Computed values

r2SCAN+rVV10 run on tetragonal (P42/nmc) Hf0.5Zr0.5O2 with Sc on 12.5% of the cation sites and Mo on 6.25% of the cation sites, stress-free, one quasi-random Hf13Zr13Sc4Mo2O64 cell finished: Q_Bader(Sc), mean = 2.14 e, Q_Bader(Hf), mean = 2.74 e, Q_Bader(Zr), mean = 2.70 e, Q_Bader(Mo), mean = 2.84 e, Q_Bader(O), mean = -1.33 e